Ca on Al's site next to Ga on Al's site in wurtzite AlN in P63mc (charge +1, spin 1, about C1 symmetry, nucleus: Al with 4 N at 1.85 to 1.90 Å, 1.9 Å from the atom with the most spin) was studied in hybrid DFT (HSE06), where its ²⁷Al C_Q equals 6.42 MHz, its η_Q equals 0.66, its Voronoi atomic spin population ρ equals -0.005 electrons, its s-orbital spin population in the atom's PAW sphere equals -0.003 electrons, its p-orbital spin population in the atom's PAW sphere equals -0.006 electrons and its d-orbital spin population in the atom's PAW sphere equals 0.003 electrons.